Calculated properties

| compound | case | theory | remark | result |
|---|---|---|---|---|
| near-interface Ga dangling bond backed by three N, Si3N4 on the polar faces of GaN | 0.6 Å into the GaN from interface 1, the Ga face, (0001), of GaN against Si3N4, total charge +1, reaction: Ga-H + H on an anion → bare Ga + H2 | HISS | one path at one site in one model; not checked against measurements | initial-state energy relative to an isolated neutral dangling bond, gas-phase H2 and a hole at the valence-band maximum of GaN -4.08 eV; activated-complex energy relative to an isolated uncharged dangling bond, H2 in vacuum and a hole at the GaN valence-band top -2.62 eV; EFS relative to isolated DB⁰ + H2(g) + h⁺ at the GaN VBM -3.08 eV |
| near-interface Ga dangling bond backed by three N, SiO2 on the polar faces of GaN | 0.7 Å into the GaN from interface 1, the Ga face, (0001), of GaN against SiO2, total charge +1, reaction: Ga-H + H on an anion → bare Ga + H2 | hybrid DFT (HSE06) | one path at one site in one model; an end point may not be fully relaxed; not checked against measurements | initial-state energy relative to an isolated neutral dangling bond, gas-phase H2 and a hole at the valence-band maximum of GaN -3.54 eV; activated-complex energy relative to an isolated uncharged dangling bond, H2 in vacuum and a hole at the GaN valence-band top -3.00 eV |
| an N dangling bond (backed by three Ga) near the interface of Al2O3 on GaN(0001) | 1.0 Å into the GaN from interface 2, the N face, (000-1), of GaN against Al2O3, total charge +1, reaction: among the atoms of N-H + H on an anion, a step that breaks N-H, O-H, Al-O, Al-O and Al-O and forms N-H, O-Al and O-H | HISS | one path at one site in one model; the reactants have a lower arrangement; not checked against measurements | initial-state energy relative to an isolated neutral dangling bond, gas-phase H2 and a hole at the valence-band maximum of GaN -3.85 eV |
| Ga3≡N• dangling bond near the Al2SiO5/GaN(0001) interface | 1.1 Å into the GaN from interface 2, the N face, (000-1), of GaN against Al2SiO5, total charge +1, reaction: among the atoms of N-H + H on an anion, a step that breaks N-H, Al-O, O-H, O-Al, Al-O and Al-O and forms N-H, Al-O, O-Al, Al-O, O-Al and O-H | DFT (r2SCAN) | one path at one site in one model; an end point may not be fully relaxed; the path dips below its start; not checked against measurements | initial-state energy relative to an isolated neutral dangling bond, gas-phase H2 and a hole at the valence-band maximum of GaN -2.68 eV |